Compound	Symmetry	System	Theory	Remark	Result
zinc-blende gallium arsenide	F-43m, #216	N–H defect pair (N_{As}–H_{i}), total magnetization (μB): 1 for q = 0, 0 for q = -1, metastable minimum for q = -1	HISS	such values missed their lab check	E(q = 0, Req of q = -1) − E(q = 0, Req of q = 0) 0.38 eV; Huang–Rhys factor for lattice relaxation after the charge-state change -1 → 0, evaluated in charge state 0 22; effective vibrational energy ħΩ of the charge 0 state along the 0/-1 configuration coordinate 17 meV; E(q = -1, Req of q = 0) − E(q = -1, Req of q = -1) 0.30 eV; Huang–Rhys factor for lattice relaxation after the charge-state change 0 → -1, evaluated in charge state -1 17; effective vibrational energy ħΩ of the charge -1 state along the 0/-1 configuration coordinate 17 meV
diamond cubic silicon	Fd-3m, #227	As–Ni defect pair (As_{Si}–Ni_{i}), spin state with total moment 0 μB for defect charge +1 and 1 μB for defect charge 0	DD-r2SCAN	the pair isn't bound at some charges; depends on the cell's size; such values missed their lab check	E(q = +1, Req of q = 0) − E(q = +1, Req of q = +1) 0.02 eV; Huang–Rhys factor for lattice relaxation after the charge-state change 0 → +1, evaluated in charge state +1 0.80; effective vibrational energy ħΩ of the charge +1 state along the +1/0 configuration coordinate 19 meV; E(q = 0, Req of q = +1) − E(q = 0, Req of q = 0) 0.01 eV; Huang–Rhys factor for lattice relaxation after the charge-state change +1 → 0, evaluated in charge state 0 0.78; effective vibrational energy ħΩ of the charge 0 state along the +1/0 configuration coordinate 18 meV